Formula	Symmetry	System	Method	Remark	Result
a-SiO₂ with an OH site density of 4.1 sites/nm²	-	reaction [C2H3O2]* + Mo(CO)6 → [C2H3O2]Mo(CO)5* + CO at a full inhibitor layer of acetic acid (bound by AcOH + OH* → C2H3O2* + H2O; 3.4 per nm²), 1.45 nm² supercell	HSE06-D3(BJ)//r²SCAN+rVV10	not checked against measurements; from a constrained structure, not a true saddle; one patch of a glass that a learned potential made; the slab has a lower form	apparent barrier (transition state vs. separated reactants) 0.77 eV; activation energy E_a referenced to the adsorbed state 1.50 eV
an antiparallel bilayer of PtSe2 on HfS2 in AbC BaC stacking	-	sites lettered from the bottom, anions in capitals, strained to a common lattice	HSE06-D3(BJ) on r²SCAN+rVV10 geometries	not checked against measurements	potential step (top vacuum minus bottom vacuum) -118.2 mV
Zr5AgSb3	P63/mcm	r2SCAN structure	HSE06 + Boltzmann transport with a constant mean free path	not checked against measurements	three-axis-averaged transverse orbital Δρ/ρ(0) at Bℓ = 100 T nm (ℓ the mean free path) 3.3 %; three-axis-averaged transverse orbital Δρ/ρ(0) at Bℓ = 1000 T nm (ℓ the mean free path) 62 %; orbital LMR at B × MFP = 100 T nm (mean of three axes) 1.4 %; orbital LMR at B × MFP = 1000 T nm (mean of three axes) 21 %
reaction CO* → C* + O* on Al-terminated θ-CuAl2(001) precovered with 10.9 O per nm²	-	surface cell area 1.46 nm²	harmonic transition-state theory on r²SCAN+rVV10//rev-vdW-DF2	the same calculation in rev-vdW-DF2 missed its lab check on clean surfaces' barriers; the surface itself rearranges; the layer rearranges into a higher form than its reference, and a lower one may exist; an adsorbed state may be short-lived; the layer has a lower arrangement that the search missed; the saddle has no imaginary mode on a rigid slab; may include a further rebuilding of the surface; the saddle is mainly another motion than the bond's breaking	log10 of the rate constant of the forward reaction in s⁻¹ at 200 °C 7.3; log10 of the rate constant of the forward reaction in s⁻¹ at 300 °C 8.3; log10 of the rate constant of the forward reaction in s⁻¹ at 400 °C 8.9
AbA-BaB-stacked antiparallel bilayer with MoSe₂ on top of WSe₂	-	stacking order: bottom → top, anions: uppercase, lattices: strained to match, doping: symmetric dual gate, carrier temperature: 300 K, geometry: fixed	rev-vdW-DF2 with spin-orbit coupling	not checked against measurements; rough if the carriers fill a light pocket	Fermi energy minus valence-band-edge energy at a sheet hole density of 3×10¹³ cm⁻² -96 meV; Fermi energy minus valence-band-edge energy at a sheet hole density of 1×10¹³ cm⁻² -48 meV; Fermi energy minus valence-band-edge energy at a sheet hole density of 0.3×10¹³ cm⁻² 0 meV; Fermi energy minus conduction-band-edge energy for a 2D electron concentration of 0.3×10¹³ cm⁻² -55 meV; Fermi energy minus conduction-band-edge energy for a 2D electron concentration of 1×10¹³ cm⁻² -20 meV; Fermi energy minus conduction-band-edge energy for a 2D electron concentration of 3×10¹³ cm⁻² 19 meV
bare NiSi(010), in the setting Pnma, whose b is the shortest axis	-	Cl atom (bonded to Sn, and to Ni of the surface) of intact adsorbed SnCl4, coverage 0.89 per nm²	r²SCAN+rVV10	the thin slab distorts; the surface is metastable, as it has a lower form; partly dissociated, with a bond stretched by over 18%; at best metastable, as a reacted form is lower	bond length d(Cl-Sn) 2.47 Å; bond length between adsorbate Cl and surface Ni 2.33 Å; vertical position with respect to the top non-H surface atom prior to adsorption 2.4 Å
V3PN	Cmcm	r2SCAN structure, axes a < c < b	LAK	-	ballistic-limit conductance per cross-sectional area, current crossing the (001) plane 0.665 ×10¹⁵ S/m²; ballistic-limit conductance per cross-sectional area, current crossing the (100) plane 0.704 ×10¹⁵ S/m²; ballistic-limit conductance per cross-sectional area, current crossing the (010) plane 0.491 ×10¹⁵ S/m²; ballistic-limit conductance per cross-sectional area, current crossing the (110) plane 0.681 ×10¹⁵ S/m²; ballistic-limit conductance per cross-sectional area, current crossing the (101) plane 0.702 ×10¹⁵ S/m²; ballistic-limit conductance per cross-sectional area, current crossing the (011) plane 0.611 ×10¹⁵ S/m²
CH₂CCCCH₂ on the Ru/Si-terminated CsCl-type RuSi(110) surface	-	-	optB88-vdW//rev-vdW-DF2	the same calculation in rev-vdW-DF2 missed its lab check on binding energies	ΔG of adsorption at 200 °C and a pressure of 10 Pa, harmonic adsorbate model -0.79 eV; ΔG of adsorption at 300 °C and a pressure of 10 Pa, harmonic adsorbate model -0.48 eV; ΔG of adsorption at 400 °C and a pressure of 10 Pa, harmonic adsorbate model -0.18 eV
polar o-phase (Pca21) HfO₂ (010) film with 5 layers of metal ions and vacuum on both sides	-	without surface passivation, polar axis along [001]	HSE06 on r²SCAN+rVV10 geometries	this method missed its lab check; it may have no barrier to the lower form; only metastable; the k-mesh can miss a band edge	E_vac − E_VBM(bulk) on the side with the higher vacuum level 8.60 eV; IE from the bulk valence band edge (lower-E_vac face) 8.52 eV
the reaction CH3C(C)N* → CH2C(C)N* + H* on Al-terminated Al3Ta(110)	-	-	rev-vdW-DF2	not checked against measurements	reaction energy relative to isolated adsorbed species, without coadsorbate interactions 0.90 eV
pristine TiN(100)	-	reaction aniline → NHPh* + H* (by N-H scission, with the H going to the surface's N), at a gas pressure of 10 Pa, in a 1.16 nm² simulation cell	transition-state theory on optB88-vdW//r²SCAN+rVV10	r2SCAN+rVV10 missed its lab check on sticking probabilities; the product can fall back, so it assumes a further step that takes 1 s; with estimated vibrations	log10 of the site-normalised net rate (s⁻¹) at 150 °C, parallel reactions not considered -8.0; log10 of the site-normalised net rate (s⁻¹) at 250 °C, parallel reactions not considered -8.2; log10 of the site-normalised net rate (s⁻¹) at 350 °C, parallel reactions not considered -9.1; log10 of the site-normalised net rate (s⁻¹) at 450 °C, parallel reactions not considered -9.7
interstitial Cl in amorphous In-Ga-Zn oxide (In:Ga:Zn = 1:2:1)	-	at a site where it rests at charge -1 as a chloride ion, with Cl bonded to Zn at 2.28 Å, In at 2.94 Å, Fermi level at the conduction band minimum, against ½Cl2	HISS	a learned potential made the glass; not checked against measurements; one site in one model; includes a lasting rearrangement of the glass	formation energy in charge state -1 -1.47 eV
(110) surface of molybdenum with a 2×1 superstructure of oxygen in threefold hollows at half-monolayer coverage	-	C atom (bonded to 3 H and C) of intact adsorbed butanal, surface concentration Γ = 0.89 nm⁻²	r²SCAN ΔSCF on r²SCAN+rVV10 geometries	its lab check passed, but had no case like this; the hole is probably overscreened in this small cell	C 1s core-electron binding energy (CEBE) from E_F on a scale anchored to one measured line 284.60 eV
gas-phase reaction Cr(CO)5(py) → Cr(CO)5 + pyridine	-	py: pyridine	PBE0-D3(BJ)	this method missed its lab check	BDE at 298 K 138.3 kJ mol⁻¹; entropy of reaction at 298 K and 1 bar 174 J/(mol K)
amorphous In-Zn oxide (In:Zn = 1:3)	-	O atom (bonded to 4 Zn at 1.96 to 2.14 Å), defect-free, quenched sample 3	HSE06 on r²SCAN geometries	such values missed their lab check; a learned potential made the glass; the sign means little, as η is near 1	¹⁷O quadrupole coupling constant (C_Q) -2.30 MHz
V_O + 2 F near the a-Al₂O₃/a-InGaZnO₄ interface	-	z = 2.4 Å into amorphous InGaZnO₄, with z = 0 at interface 1	r²SCAN	one site in one model; shallow levels aren't counted	charge state stable throughout the band gap of amorphous InGaZnO₄ 0.00 e
1T-hafnium disulphide	-	tin-on-hafnium substitution	r²SCAN+rVV10 with HSE06 band edges	a charge may not be stable	zero-phonon energy for hole capture at a centre of charge -1 1.51 eV; lattice reorganization energy λ (h⁺ capture, initial q = -1) 0.30 eV; mean phonon energy E_ph for capture of a hole by the -1 charge state 34 meV; lower bound on the HR factor for hole capture at charge -1 8.8; crossing-point barrier for nonradiative multiphonon hole capture by the center in charge state -1 1.24 eV; emission linewidth at 300 K for hole capture by the -1 charge state 0.31 eV
CCCHCHCHCHCHO* + O* -> CCCHCHCHCHCO* + OH* on Cu (111)	-	-	rev-vdW-DF2	this method missed its lab check	activation energy relative to the separately adsorbed reactants 1.24 eV
gas-phase reaction SeH(nPr) → Se + C3H8	-	-	ωB97M(2)//PBE0-D3(BJ)	not checked against measurements	ΔH_298K for the reaction 157.2 kJ mol⁻¹
oxygen vacancy in TiN(111)/a-HfO₂/TiN(111) stack (+5.2 O/nm²)	-	1.6 Å from the outermost atomic plane of the electrode at interface 2, coordinated by 3 Hf and 3 Ti, 8.6×10¹³ cm⁻²	r²SCAN	one site in one model; not checked against measurements	E_f(E_F,electrode) relative to molecular O₂ 5.36 eV; scavenging energy for moving this site's O to an interstitial site inside the electrode (negative = favourable) 6.45 eV; scavenging energy for moving this site's O into an existing N vacancy in the electrode (negative = favourable) 0.47 eV
silicon (100)-(2×1) with a single hydrogen on each dimer atom	-	etch step (*Si)2(*SiH)SiH + H(g) → (*Si)2SiH2 + *SiH• (H• breaking the Si-Si dimer bond), 1.18 nm² surface cell	RPBE//r²SCAN+rVV10	not checked against measurements	ΔE_rxn (separated reactants → product) -1.08 eV
clean α-Al₂O₃(1-102) surface	-	etch step HBr(g) → Br (on 1 Al) + H (on 1 O) (HBr splitting its H-Br bond, starting over Al and O), 1.22 nm² surface cell	RPBE//r²SCAN+rVV10	not checked against measurements	ΔE (separated reactants → product) -1.42 eV
β-Si3N4	P63/m	C on N's site next to C on N's site, charge -1, spin 1/2, on the N site with 3 Si at a mean 1.73 Å and the N site with 3 Si at a mean 1.73 Å, about C3h symmetry, nucleus: Si with 4 N at 1.73 to 1.74 Å, 4.35 Å from the atom with the most spin, mean of 6 alike	HSE	this charge is never the stable one; the isotropic part lacks core polarization	A_iso(²⁹Si) -1.08 MHz; anisotropic part b of the silicon-29 hyperfine interaction (where A∥ = a + 2b) -0.17 MHz
OH-covered Cu₂O(100) (5.6 bridging OH per nm²), a model for native Cu oxide	-	full inhibitor layer of butanethiol (bound by BuSH + OH* → C4H9S* + H2O), supercell area 1.43 nm², surface density 5.6 molecules per nm²	r²SCAN+rVV10	-	diameter of the largest hole left once the weakest-bound molecule is removed 1.2 Å; fraction of the surface shadowed by the molecules' van der Waals spheres 1; diameter of the largest pinhole in the layer 0.0 Å; average elevation of the molecules' outermost atoms above the surface 5.9 Å